Calculated properties

Task: estimate the r2SCAN+rVV10 result for a film of orthorhombic Ag$_2$O$_3$(010) on cubic LaAlO$_3$(100).
Answer: work of separation 1.93 J/m², shortest distance across 1.85 Å and interface dipole 0.27 eV

Q: What does r2SCAN+rVV10 with HSE06 band edges give for P42/mnm GeO2(110) on P63mc InN(11-20)?
A: The valence offset (film less substrate) is -1.93 eV and the conduction offset (film less substrate) is 1.14 eV.

Q: What does r2SCAN+rVV10 with HSE06 band edges give for the hexagonal MoS$_2$(0001)/cubic CsBr(110) heterojunction?
A: The valence offset (film less substrate) is 0.69 eV and the conduction offset (film less substrate) is -3.43 eV.

Q: What does r2SCAN give for substitutional Tl on Ge or Si sites at the Si$_{0.75}$Ge$_{0.25}$/Si(001) interface (1.69×10¹⁴ per cm²) (remark: the alloy is an ordered stand-in)?
A: The energy relative to the main interface site (in place of Ge, in the second atomic layer of Si0.75Ge0.25) is 0.05 eV, the energy relative to the main interface site (in place of Si, in the second atomic layer of Si0.75Ge0.25) is 0.00 eV and the energy relative to the main interface site (in place of Si, in the interior of Si0.75Ge0.25) is -0.05 eV.

Task: estimate the r2SCAN+rVV10 with HSE06 band edges result for the orthorhombic MoO$_3$(100)/cubic Mg$_3$NF$_3$(100) heterojunction.
Answer: valence offset (film less substrate) -1.52 eV and conduction offset (film less substrate) -3.80 eV

Task: estimate the r2SCAN+rVV10 result for Cu(111) on In2O3(01−12) (corundum structure).
Answer: spacing 1.83 Å

Q: What does HSE06 give for Pt_Sc at the Sc$_3$Si$_5$(11-20)/Si(001) interface (1.12×10¹⁴ per cm²) (remark: another sort of site lies lower; an idealized interface; the same calculation in r2SCAN failed its lab check)?
A: The electron barrier is 0.26 eV and the hole barrier is 0.89 eV.

Q: What does r2SCAN+rVV10 give for a film of tetragonal InGaSb$_2$(112) [zincblende (110)] on tetragonal CdZnTe$_2$(112) [zincblende (110)], coincidence cell 2?
A: The work of separation is 0.97 J/m², the shortest distance across is 2.62 Å and the interface dipole is -0.11 eV.

Q: What does r2SCAN+rVV10 give for a film of hexagonal Hf$_3$Al$_3$C$_5$(0001) on tetragonal Nb$_3$B$_2$(110)?
A: The work of separation is 3.65 J/m², the shortest distance across is 2.65 Å and the contact potential is -1.76 eV.

Task: estimate the r2SCAN+rVV10 with HSE06 band edges result for P-3m1 La2O3(0001) on Fddd RuAl2(001).
Answer: valence offset (film less substrate) -3.58 eV and conduction offset (film less substrate) 1.10 eV

Task: estimate the r2SCAN+rVV10 result for Nb(110) on Al2O3(11−20) (corundum structure).
Answer: spacing 1.65 Å

Task: estimate the HSE06 result for PtSi(110)/Si$_{0.5}$Ge$_{0.5}$(111) interface with In substituted for Ge or Si (1.25×10¹⁴ per cm²) (remark: the Fermi level reaches a band edge; an idealized interface; the same calculation in r2SCAN failed its lab check).
Answer: electron barrier 0.98 eV and hole barrier -0.06 eV

Q: What does dielectric-dependent PBE0 give for the a-Ta$_{0.7}$Y$_{0.3}$O$_{1.6}$N$_{0.4}$/GaN interface (remark: a learned potential made the glass)?
A: The calculated insulator gap is 4.473 eV.

Task: estimate the r2SCAN+rVV10 result for Cu$_3$Au(111)/LaScO$_3$(010).
Answer: spacing 2.01 Å

Q: What does HSE06+SOC give for the interface of Zn$_{0.875}$Mg$_{0.125}$Se with ZnSe (substrate: ZnSe(001))?
A: The electron barrier from the first layer into the second is -0.008 eV, the hole barrier from the first layer into the second is -0.087 eV, the calculated first layer's gap is 2.418 eV and the calculated second layer's gap is 2.323 eV.

Q: What does r2SCAN+rVV10 give for Pt(111)/YF$_3$(001) (remark: this method failed a lab check: a work of adhesion's change between two substrates)?
A: The work of separation is 0.66 J/m², the work of adhesion (at most twice the metal's surface energy) is 0.66 J/m² and the contact angle is 133 degrees.

Q: What does r2SCAN+rVV10 give for Ru(0001) on YF3(001) (β-YF3 structure)?
A: The spacing is 2.17 Å.

Q: What does r2SCAN with HSE06 band edges give for the InAlAs$_2$(001)/ZrC interface (remark: this method failed a lab check: a barrier's change between two contacts on one III–V crystal; this method failed a lab check: a barrier's change between two nitrides or other such compounds on Si or Ge)?
A: The electron barrier is 0.43 eV and the hole barrier is 0.93 eV.

Task: estimate the r2SCAN result for crystalline HfN on a-ZrO$_2$, with 7 O/nm² at the interface (remark: a learned potential made the glass).
Answer: work function of the parted electrode 5.485 eV

Q: What does r2SCAN+rVV10 with HSE06 band edges give for a film of tetragonal ZrH$_2$(112) on cubic CdS(110) (remark: this method failed a lab check: a barrier's change between two metals on one substrate)?
A: The electron barrier is -0.02 eV and the hole barrier is 2.13 eV.

Q: What does r2SCAN+rVV10 give for Pb(111) on AlN(11−20) (wurtzite structure)?
A: The spacing is 2.49 Å.

Task: estimate the r2SCAN+rVV10 with HSE06 band edges result for a film of cubic MgAg(110) on monoclinic V$_2$O$_5$(001) (remark: this method failed a lab check: a barrier's change between two metals on one substrate).
Answer: electron barrier 0.29 eV and hole barrier 2.54 eV

Task: estimate the r2SCAN+rVV10 result for a film of monoclinic MoTe$_2$(001) on rhombohedral CuRhO$_2$(10-14) (remark: this method failed a lab check: work of separation).
Answer: work of separation 0.49 J/m²

Q: What does r2SCAN+rVV10 with HSE06 band edges give for the orthorhombic Na$_2$S$_5$(001)/orthorhombic GeAsSe(001) heterojunction?
A: The valence offset (film less substrate) is 0.46 eV and the conduction offset (film less substrate) is 0.96 eV.

Task: estimate the r2SCAN+rVV10 with HSE06 band edges result for monolayer PtTe2 on TiN(100) (remark: this method failed a lab check: a barrier's change between two contacts, against spectra).
Answer: electron barrier 0.466 eV and hole barrier 0.185 eV

Task: estimate the r2SCAN with HSE06 band edges result for the GaAs(110)/Ru interface (remark: this method failed a lab check: a barrier's change between two contacts on one III–V crystal; this method failed a lab check: a barrier's change between two nitrides or other such compounds on Si or Ge).
Answer: electron barrier 0.34 eV and hole barrier 0.89 eV
Experimentally, Ru on GaAs has a Schottky barrier for electrons of 0.87 eV (300 K, n-type, highest reported value).

Q: What does r2SCAN with HSE06 band edges give for NbSi$_3$ on a-ZrO$_2$ (remark: a learned potential made the glass; doubtful)?
A: The hole barrier is 4.005 eV.

Q: What does r2SCAN give for crystalline WZrN$_2$ on a-HfO$_2$ (remark: a learned potential made the glass)?
A: The work function of the parted electrode is 4.136 eV and the unrelaxed work of separation is 1.544 J/m².

Task: estimate the HSE06+SOC result for MgS/ZnS0.4375Se0.5625 on GaAs(001).
Answer: electron barrier from the first layer into the second -0.531 eV, hole barrier from the first layer into the second -1.461 eV, calculated first layer's gap 4.534 eV and calculated second layer's gap 2.542 eV

Q: What does r2SCAN+rVV10 give for P42/nmc ZrO2(100), distorted by relaxation, on Fm-3m Au(110) (remark: it rests on a soft mode; an idealized interface; this method failed its lab check)?
A: The inverse interface capacitance with relaxed ions is 3.2 m²/F and the added equivalent oxide thickness with relaxed ions is 1.1 Å.

Q: What does r2SCAN give for crystalline WC on a-ZrO$_2$ (remark: a learned potential made the glass)?
A: The work function of the parted electrode is 4.152 eV and the unrelaxed work of separation is 1.678 J/m².

Q: What does r2SCAN+rVV10 with HSE06 band edges give for Ag(001)/MgSiN$_2$(100)?
A: The electron barrier is 3.38 eV.